First-principles data

HSE06+D3 predicts that carbon disulfide (CS2) (Pa-3) (-0.8% equibiaxial strain in (001)) has a computed band gap of 4.39 eV. TASK predicts that CB4Cl6O (R3m) has a computed band gap of 5.13 eV.